Calculated properties

Compound	Symmetry	System	Functional	Height relative to the unrelaxed step edge [Å]	Lateral distance from the unrelaxed step edge (positive towards the lower terrace) [Å]	Shortest H-Ru interatomic distance [Å]
RuAl	Pm$\bar{3}$m, no. 221	atomic hydrogen adsorbed on the (110) surface, bulk-terminated stepped (5 4 $\bar{1}$) surface, step edge along [1$\bar{1}$1], terrace width 10.9 Å, one H per 10.3 Å of step length, step site coordinated to 1 Ru on the terrace and 1 Ru at the step edge	PBEsol	1.00	-1.46	1.80